r²SCAN gives Cu3Sb4U3 (space group I-43d) a volume of 22.8 Å³ per atom.
r²SCAN gives In3RhY8 (space group P6_3mc) a volume of 27.8 Å³ per atom.